Computed values

When an O atom (bonded to 2 In and 1 Ga; 3.81 Å from the defect) at interstitial H (charge +1; as a hydroxyl; nearest metals Ga at 2.3 Å, In at 2.8 Å, In at 2.9 Å, In at 3.2 Å and In at 3.3 Å) in a-InGaZnO4 at a low density of 5.53 g/cm³ is calculated with LAK on r2SCAN geometries (remark: such values missed their lab check; a learned potential made the glass), the NQCC C_Q for ¹⁷O is 5.59 MHz.
When the point defect S_N in BN (No. 216) (+1 charge state, 1 × 10²⁰ defects per cm³, excluding phonon scattering by free carriers) is calculated with r2SCAN + T-matrix and Boltzmann transport (remark: this method missed its lab check on dopants that give free carriers; the defect's scattering is probably a little low), the phonon thermal conductivity at 300 K with defect-induced force-constant changes but no mass difference is 693 W m⁻¹ K⁻¹.
We ran r2SCAN+rVV10 on a (001)-oriented SrRuO3/P4mm-BaTiO3/SrRuO3 heterostructure with RuO2-terminated electrodes under short-circuit boundary conditions (17 cation planes thick, ending in BaO, cubic perovskite SrRuO3 strained to fit the film, abrupt single-domain model, with La in place of all the outermost cations at its top interface, polarized away from the top interface, reached by spontaneous reversal from the opposite polarity, at the interface that the polarization points toward) (remark: not checked against measurements) and found that its density of atomic contacts across the interface between film-side O and electrode-side Ru is 6.4 per nm², its length of the shortest contact between oxygen in the film and ruthenium in the electrode is 2.07 Å, its average O(film)–Ru(electrode) contact distance is 2.07 Å, its density of atomic contacts across the interface between film-side Ba and electrode-side O is 25.4 per nm², its length of the shortest contact between barium in the film and oxygen in the electrode is 2.78 Å and its average Ba(film)–O(electrode) contact distance is 2.78 Å.
When Ag migration by the vacancy mechanism in Ta (Im-3m) (on Ta's site, paired with a vacancy of Ta) is calculated with optB86b-vdW on r2SCAN geometries (remark: the same calculation in r2SCAN missed its lab check on differences between solutes), the diffusion activation energy at the equilibrium vacancy concentration is 3.87 eV and the activation energy for diffusion with a frozen-in vacancy concentration is 0.69 eV.
When B solute at the bcc W Σ7 (321)[-111] STGB (1.06 at/nm² of solute) is calculated with RPBE (remark: the same calculation in r2SCAN missed its lab check), the segregation energy at the most stable site, relative to the most stable site in bulk W (negative = bound) is -3.22 eV.
When the reaction Si-N + HF → Si-F + H-N of one molecule with one Si-N bond in a-SiBCN containing 8 at.% H (Si28B24N54C8H10 cell) (at one 1.83 Å bond picked for a low product, with the attacked Si bonded to 3 N and 1 C, and the leaving N to 1 B and 2 Si at angles of 97° and 127° to the bond) is calculated with transition-state theory on r2SCAN+rVV10 (remark: not checked against measurements; the glass is a bond-switching model; no tunnelling or back reaction), the log10 of the attempt frequency in s⁻¹ at 25 °C, including the zero-point energy factor is 13.8, the log10 of the attempt frequency in s⁻¹ at 400 °C, including the zero-point energy factor is 13.0 and the log10 of the attempt frequency in s⁻¹ at 900 °C, including the zero-point energy factor is 12.8.
We ran ωB97M-V//ωB97X-D3(BJ) on the gas-phase ion-pair formation e⁻ + SiCl2(NHtBu) → SiCl(NHtBu)⁺ + Cl⁻ + e⁻ (remark: not checked against measurements) and found that its thermochemical threshold at 0 K is 7.50 eV.
When the reaction CH3CC* → CH2CC* + H* on Si-terminated hexagonal MoSi2(10-11) is calculated with RPBE//rev-vdW-DF2, the energy barrier for the surface reaction from the adsorbed initial state is 1.56 eV.
When the I_1 stacking fault on (0001) in AlN (No. 186) (ε_xx = ε_yy = +2% with x and y in the plane, one per 52 Å in a periodic cell) is calculated with r²SCAN (remark: not checked against measurements), the computed bandgap narrowing is 0.085 eV, the ΔE_v relative to the perfect crystal is 0.024 eV and the conduction band offset relative to the perfect crystal (positive upward) is -0.061 eV.
We ran r2SCAN+rVV10 on the reaction BuSH → SBu* + H* (by S-H scission; BuSH = butanethiol) on bare Co(0001) (0.84 nm² cell) (remark: not checked against measurements) and found that its ΔE_r for forming the adsorbed products from the non-interacting reactants is -2.66 eV.
We ran LAK on r2SCAN geometries on an O atom (bonded to 1 In and 3 Ga; 2.67 Å from the defect) at an O vacancy holding one H (charge -1; as H on metal; the missing O was bonded to 3 Ga; nearest metals Ga at 1.6 Å, In at 1.8 Å, Ga at 2.1 Å, Ga at 3.1 Å and Ga at 3.4 Å) in a-InGaO (In:Ga = 1:5) (remark: such values missed their lab check; a learned potential made the glass; metals trap two of the electrons, and in HSE06 such forms are almost never as stable as charge +1) and found that its NQCC C_Q for ¹⁷O is 2.12 MHz.
We ran LDA on layered hexagonal (held flat) GaN with Zn on 8.33% of the cation sites and Ta on 4.17% of the cation sites (stress-free, one quasi-random Ga42Zn4Ta2N48 cell) (remark: not checked against measurements) and found that its unit-cell dimension a is 3.292 Å and its c-axis lattice constant is 4.694 Å.